When a surface Hf atom (bonded to 6 O, and to F of the adsorbate; 1.6 Å below the adsorbate-free surface's top heavy atom; one of 2 alike) beside intact adsorbed HfF4 on hydroxylated m-HfO₂(-111) with terminal and bridging OH coverages of 2.3 and 2.3 nm⁻² (coverage 0.76 per nm²) is calculated with r2SCAN on r2SCAN+rVV10 geometries, the initial-state Bader charge of Hf (no core hole) is 2.68 e and the Bader charge of Hf with the core hole (hole charge included) is 2.85 e.